DFT results

Within PBEsol, ordered In₀.₂₅Ga₀.₃₇₅Al₀.₃₇₅N (Pm) (under biaxial strain of -2% in the (001) plane) is found to have a computed smallest direct gap of 0.950 eV. Within GLLB-SC, ordered W₀.₅Mo₀.₅Se₀.₂₅Te₁.₇₅ (Pm) (uniaxial strain ∥ [010]: -1.5%, transverse dimensions constant) is found to have a computed smallest direct gap of 1.160 eV. ordered AlTa₀.₅Nb₀.₅O₄ (Imm2) (keeping the Cr₂TaNbO₈ lattice) was studied in HSE06, where its computed smallest direct gap equals 3.820 eV. Within HSE06, P-AuBr (under biaxial strain of -2.4% in the (001) plane) is found to have a computed smallest direct gap of 2.079 eV.